| crystal | functional | remark | energy of the substitutional Sb above the most stable state of Sb there [eV] | energy of the pair of substitutional Sb and a vacancy on Rh sites above the most stable state of Sb there [eV] |
|---|---|---|---|---|
| Sb diffusion in bulk fcc Rh | DFT (PBEsol) | the same calculation in r2SCAN missed its lab check | 0.00 | 1.60 |